{"formula": "FeCoB2", "sg": "P21/m, monoclinic", "case": "+4.5% [001] uniaxial strain, lateral dimensions fixed", "xc": "revPBE", "magnetic moment per atom [μ_B/atom]": 0.3}
{"formula": "TmHg", "sg": "Pm-3m, cubic", "xc": "PBE", "magnetic moment per atom [μ_B/atom]": 0.7}
{"formula": "Cu2CdSnO4", "sg": "P-3m1, trigonal", "case": "+1.5% equibiaxial strain in (0001), other strain components zero", "xc": "PW91", "magnetic moment per atom [μ_B/atom]": 0.0}
{"formula": "tetragonal rutile vanadium dioxide", "xc": "WC", "magnetic moment per atom [μ_B/atom]": 0.3}
{"formula": "Co3Pd", "sg": "P-6m2, hexagonal", "case": "fixed Co3Cu cell", "xc": "r²SCAN", "magnetic moment per atom [μ_B/atom]": 1.4}
{"formula": "CrHfCN", "sg": "Pm", "case": "on the lattice of CrTiCN", "xc": "PBE", "magnetic moment per atom [μ_B/atom]": 0.0}
{"formula": "NbWV2O8", "sg": "P2/m, monoclinic", "xc": "PBEsol", "magnetic moment per atom [μ_B/atom]": 0.3}
{"formula": "rutile molybdenum dioxide", "sg": "P42/mnm, tetragonal", "case": "pressure: 5 GPa, starting prototype: rutile", "xc": "LDA", "magnetic moment per atom [μ_B/atom]": 0.4}
{"formula": "Fe2NiCu", "sg": "Cm, monoclinic", "xc": "PBE", "magnetic moment per atom [μ_B/atom]": 1.4}
{"formula": "BiVO3", "sg": "R3m", "xc": "HSE06", "magnetic moment per atom [μ_B/atom]": 0.4}
{"formula": "LaHo3N4", "sg": "Pm-3m, cubic", "xc": "r²SCAN", "magnetic moment per atom [μ_B/atom]": 1.5}
{"formula": "MnPd", "sg": "Pm-3m", "case": "on the lattice of MnHg", "xc": "PW91", "magnetic moment per atom [μ_B/atom]": 0.0}
{"formula": "Ba2LaMn3O7", "sg": "Pmmm, orthorhombic", "xc": "r²SCAN", "magnetic moment per atom [μ_B/atom]": 1.0}
{"formula": "FePt2Ni", "sg": "P4/mmm, tetragonal", "xc": "PBEsol", "magnetic moment per atom [μ_B/atom]": 1.2}
{"formula": "MnFe3N", "sg": "P4/mmm", "case": "+6.75% shear strain between [001] and [110]", "xc": "PBEsol", "magnetic moment per atom [μ_B/atom]": 1.7}
{"formula": "CrAuO2", "sg": "R-3m", "case": "at 10 GPa", "xc": "r²SCAN", "magnetic moment per atom [μ_B/atom]": 0.8}